| Compound | System | Theory | Remark | a_iso(⁹¹Zr) [MHz] |
|---|---|---|---|---|
| monoclinic zirconia | (Nb_Zr–F_i) defect complex, charge +1, spin 1/2, about C1 symmetry, nucleus: Zr with 7 O at 2.07 to 2.26 Å, 2.2 Å from the atom with the most spin | r2SCAN on HSE06 geometries | a lower, rearranged state exists; the isotropic part is numerically unsure by about 3 MHz; the isotropic part lacks core polarization; in a test radical the isotropic part was over 25% off the all-electron value | 9.23 |